## amorphous Al51Ti49 oxide
r2SCAN+rVV10 results
remark: a learned potential made the glass; this method failed its lab check; its conductivities tend to be low
k<sub>AF</sub> (T = 100 K): 0.539 W/mK
k<sub>AF</sub> (T = 150 K): 0.833 W/mK
k<sub>AF</sub> (T = 200 K): 1.06 W/mK
k<sub>AF</sub> (T = 250 K): 1.22 W/mK
k<sub>AF</sub> (T = 400 K): 1.49 W/mK
k<sub>AF</sub> (T = 500 K): 1.57 W/mK